DFT results

Task: estimate the DFT-r2SCAN result for tetragonal Ca2Pt3AgAl4 (space group #115).
Answer: principal component of the electric field gradient at the calcium site 1.41 ×10²¹ V/m², electric field gradient asymmetry η at the calcium nucleus 0.28, Ca quadrupolar coupling magnitude 1.39 MHz, frequency of the uppermost Ca NQR line 0.295 MHz, principal component of the electric field gradient at the silver site 8.24 ×10²¹ V/m² and electric field gradient asymmetry η at the silver nucleus 0.00

Task: estimate the r2SCAN+rVV10 result for monoclinic CaPb2CdTe4 (space group #10).
Answer: volume 32.1 Å^3/atom

Q: What does DFT-r2SCAN give for tetragonal Ta2Mo (space group #139)?
A: The Mo quadrupolar coupling magnitude is 0.522 MHz and the frequency of the uppermost Mo NQR line is 0.157 MHz.

Task: estimate the DFT-r2SCAN result for monoclinic Ag7NbS6 (space group #7).
Answer: Ag 4d orbital occupancy per atom 9.8, Ag 4d-band center vs. VBM (occupied states) -3.49 eV, Nb 4d orbital occupancy per atom 4.0, S 3p orbital occupancy per atom 4.7 and S 3p-band center vs. VBM (occupied states) -2.84 eV